First-principles data

Within DFT-r2SCAN, Na2TlFe3O6 (space group P1) is found to have a magnetic moment of 0.00 μB per atom.
hexagonal NaLuSe<sub>2</sub> (space group P6<sub>3</sub>/mmc, No. 194) was studied in DFT-r2SCAN, where its volume equals 25.2 Å³ per atom.
Within DFT-r2SCAN, hexagonal Na<sub>2</sub>Bi (space group P6/mmm, No. 191) is found to have a magnetic moment of 0.00 μB per atom.
monoclinic BaSe<sub>11</sub>O<sub>23</sub> (space group Pc, No. 7) was studied in r2SCAN+rVV10, where its magnetic moment equals 0.00 μB per atom.
triclinic TiPO<sub>3</sub>F<sub>3</sub> (space group P-1, No. 2) was studied in r2SCAN+rVV10, where its shear modulus of elasticity equals 21 GPa and its Young's modulus E equals 54 GPa.
tetragonal Ni<sub>9</sub>Bi (space group I4/mmm, No. 139) was studied in DFT-r2SCAN, where its volume equals 12.8 Å³ per atom.
Within DD-r2SCANH, NaLi5(CO3)3 (space group P1) is found to have an E<sub>g</sub>^dir − E<sub>g</sub> (DD-r2SCANH) of 0.01 eV.
Within DFT-r2SCAN, Ra2GaO3Cl (space group P4/nmm) is found to have a ΔE<sub>f</sub> of -2.52 eV per atom.
Within DFT-HSE06, LuScCm2O6 (space group P21/c) is found to have a theoretical E<sub>g</sub> of 5.75 eV.
Within r2SCAN+U, monoclinic TiTcO<sub>4</sub> (space group C2/m, No. 12) is found to have a magnetic moment of 0.00 μB per atom.
TaW2ReB4 (space group Pmm2) was studied in DFT-r2SCAN, where its bulk elastic modulus equals 347 GPa.
Within DFT-r2SCAN, tetragonal K<sub>2</sub>CoF<sub>5</sub> (space group P4/mmm, No. 123) is found to have a ρ of 3.03 g/cc and a cohesive energy per atom of 4.02 eV per atom.
monoclinic TlCrCl<sub>3</sub> (space group C2/c, No. 15) was studied in r2SCAN+rVV10, where its magnetic moment equals 0.00 μB per atom.
Within DFT-r2SCAN, orthorhombic TiMoB<sub>2</sub> (space group Pmc2<sub>1</sub>, No. 26) is found to have a shear modulus of elasticity of 224 GPa and a Young's modulus E of 528 GPa.
Within DFT-HSE06, rhombohedral rubidium hexafluorophosphate (RbPF<sub>6</sub>) (space group R-3, No. 148) is found to have a theoretical smallest valence-to-conduction band separation at the same k-point of 10.02 eV.
Within r2SCAN+rVV10, SnVF8 (space group C2/m) is found to have a bulk elastic modulus of 59 GPa.
Within DFT-PBE, TiCrAl (space group Imma) is found to have a ρ of 4.77 g/cc, a decomposition energy (negative if stable) of 114 meV/atom, a cohesive energy per atom of 4.43 eV per atom and a density of states at the Fermi level of 1.15 per eV per atom.
monoclinic BeAuF<sub>5</sub> (space group C2/c, No. 15) was studied in r2SCAN+rVV10, where its ΔE<sub>f</sub> equals -2.05 eV per atom.
Within r2SCAN+U, rhombohedral manganous bromide (MnBr<sub>2</sub>) (space group R3m, No. 160) is found to have a magnetic moment of 0.83 μB per atom.
Within r2SCAN+U, VF2 (space group P-3m1) is found to have a ΔE<sub>f</sub> of -2.89 eV per atom.
monoclinic Na<sub>3</sub>Fe<sub>4</sub>S<sub>6</sub> (space group Cm, No. 8) was studied in DFT-r2SCAN, where its ΔE<sub>f</sub> equals -0.81 eV per atom.
Cu3AuZn4 (space group Im-3m) was studied in DFT-r2SCAN, where its magnetic moment equals 0.00 μB per atom.
Within optB86b-vdW, P (space group P63/mmc) is found to have a ρ of 3.45 g/cc, a decomposition energy (negative if stable) of 144 meV/atom and a density of states at the Fermi level of 0.34 per eV per atom. In the lab, P (molecular P4) shows a density of 1.82 g/cm³.
Within DFT-r2SCAN, trigonal lanthanum gadolinium oxide (LaGdO<sub>3</sub>) (space group P3m1, No. 156) is found to have a ρ of 7.46 g/cc, a decomposition energy (negative if stable) of 30 meV/atom and a cohesive energy per atom of 6.97 eV per atom.